Computed values

1. Al<sub>3</sub>Ga<sub>3</sub>Sb<sub>2</sub>As<sub>4</sub> (P3m1, no. 156): optB88-vdW (remark: doubtful: it includes the strain energy of another functional's geometry) energy of mixing from Ga3SbAs2 and Al3SbAs2 in the P3m1 structure 3.256 meV/atom